First-principles data

When vacancy-ordered double perovskite Rb2PtCl6 (Fm-3m) (ε_biax = +0.5% in the (001) plane) is calculated with DFT-PBEsol (remark: doubtful), the CBM effective mass is 0.70 mₑ. When SrAuO2 (C2/m) is calculated with DFT-PBEsol, the CBM effective mass is 0.49 mₑ. When HgMg3S3Te (P3m1) is calculated with DFT-r2SCAN, the CBM effective mass is 0.20 mₑ. We ran r2SCAN+rVV10 on W3MoO12 (Pmmm) (+1.6% biaxial strain in the (010) plane) (remark: doubtful) and found that its CBM effective mass is 0.24 mₑ. When ordered CaYO2I0.5Br0.5 (P4mm) is calculated with BEEF-vdW, the CBM effective mass is 0.51 mₑ. We ran DFT-PBEsol on Pb4MgSe4Te (R3m) (remark: doubtful: the gap is so narrow that the bands may be inverted) and found that its CBM effective mass is 0.10 mₑ. We ran DFT-PBEsol on La2Zr2O7 (C2/m) and found that its CBM effective mass is 0.54 mₑ. We ran mBJ on YGaO3 (Pm-3m) and found that its CBM effective mass is 0.61 mₑ. When C18H12N4 (P-1) (ε_biax = +3% in the (001) plane) is calculated with r2SCAN+D3(BJ) (remark: doubtful), the CBM effective mass is 1.43 mₑ. When NiAs-type MgTe (P63/mmc) (+3% biaxial strain in the (0001) plane) is calculated with DFT-PBEsol, the CBM effective mass is 0.28 mₑ. We ran DFT-HSE06 on CaPdO3 (P63mc) (on the lattice of CaNiO3) and found that its CBM effective mass is 1.26 mₑ. When Li2RaGeSe4 (I-42m) (-1.6% axial strain in the [100] direction) is calculated with DFT-HSE06, the CBM effective mass is 0.40 mₑ. We ran HSE06+D3 on C17H22B10 (P-1) (under an applied pressure of 2 GPa) and found that its CBM effective mass is 3.29 mₑ. We ran DFT-PBEsol on SbGaO3 (Pm-3m) and found that its CBM effective mass is 0.16 mₑ. We ran DFT-PBEsol on Ba3SrZn3Br14 (P31m) and found that its CBM effective mass is 0.31 mₑ. Measurements on unstrained CdS (wurtzite, P63mc) find an electron mass of 0.205 m_e (single crystal, exciton magneto-absorption). We ran mBEEF on greenockite (CdS) (+0.5% axial strain in the [1-100] direction) and found that its CBM effective mass is 0.18 mₑ. We ran DFT-PBEsol on PbCd5Se4Te2 (P3m1) and found that its CBM effective mass is 0.15 mₑ. When MgCd3Zn2Te6 (P3m1) is calculated with DFT-PBEsol, the CBM effective mass is 0.08 mₑ. When Mg2AsBiO6 (R3) is calculated with MS0, the CBM effective mass is 0.70 mₑ. When C4Br4S3 (P-1) (keeping the C4Cl4S3 lattice) is calculated with r2SCAN+D3(BJ), the CBM effective mass is 1.44 mₑ. We ran DFT-HSE06 on In2Al3AsSb4 (R3m) and found that its CBM effective mass is 0.07 mₑ. When Cs5AuO2Te (P4/mmm) (-0.75% axial strain in the [001] direction) is calculated with DFT-r2SCAN (remark: doubtful), the CBM effective mass is 1.02 mₑ. When SnPtS4 (Imma) is calculated with SCAN, the CBM effective mass is 0.45 mₑ. When ScZrTaO6 (P42nm) (shear strain of +1.5% between the [001] and [110] directions) is calculated with DFT-PBEsol (remark: doubtful), the CBM effective mass is 1.39 mₑ. When SrCdSSe (R3m) is calculated with LDA+U, the CBM effective mass is 0.15 mₑ. We ran r2SCAN+D3(BJ) on C6H10N4O (P-1) (remark: doubtful) and found that its CBM effective mass is 3.37 mₑ. When C10H10Cl2CdN6O2 (P-1) (ε_biax = -1.2% in the (001) plane) is calculated with rVV10 (remark: doubtful), the CBM effective mass is 4.60 mₑ. We ran DFT-r2SCAN on Ca2NF (Fd-3m) and found that its CBM effective mass is 0.47 mₑ. We ran DFT-PBEsol on CsMg3ZnPAs2 (Pmm2) (ε_biax = -1.5% in the (010) plane) and found that its CBM effective mass is 0.30 mₑ. When N2O (Pnma) (shear strain of +3.38% between the [001] and [100] directions) is calculated with mTASK (remark: doubtful: the result may have an error that comes from the set-up or the analysis), the CBM effective mass is 6.03 mₑ. In the lab, unstrained GaAs (phase not stated) shows an electron mass of 0.067 m_e (isotropic). When wurtzite GaAs (P63mc) (+3% (11-20) biaxial strain, out-of-plane dimension fixed) is calculated with TASK, the CBM effective mass is 0.05 mₑ. When tetragonal SrHfO3 (I4/mcm) (-1.5% uniaxial strain along [110]) is calculated with SCAN+rVV10, the CBM effective mass is 0.62 mₑ.